DFT results

With r2SCAN+U, we obtain for Mg₃₀MnFeO₃₂ (Pmmm) (at 600 K) an a-axis phonon thermal conductivity κph of 14 W/m-K, a lattice thermal conductivity κl in the b direction of 14 W/m-K and a c-axis lattice thermal conductivity of 13 W/m-K.

Calculations on Ti₂Ni₂AlSb (I4̄2d) (at 600 K) with r2SCAN yield an a-axis phonon thermal conductivity κph of 6.5 W/m-K, a lattice thermal conductivity κl in the b direction of 6.5 W/m-K and a c-axis lattice thermal conductivity of 5.8 W/m-K.

Calculations on Cu₂CdGeTeSe₃ (Cm) (at 300 K) with r2SCAN+rVV10 yield an a-axis phonon thermal conductivity κph of 3.8 W/m-K, a lattice thermal conductivity κl in the b direction of 4.0 W/m-K and a c-axis lattice thermal conductivity of 3.5 W/m-K.

Calculations on CaZnOS (Cmc21) (at 600 K) with r2SCAN yield a lattice thermal conductivity of 3.3 W/m-K, an isotopically pure lattice thermal conductivity of 3.3 W/m-K, a phonon thermal conductivity for a grain size of 100 nm of 2.4 W/m-K, a thermal diffusivity of the lattice of 1.5 mm²/s, a volumetric specific heat at constant volume of 2.27 MJ/(m³ K) and a mode-heat-capacity-weighted average anharmonic linewidth as a percentage of frequency of 3.6.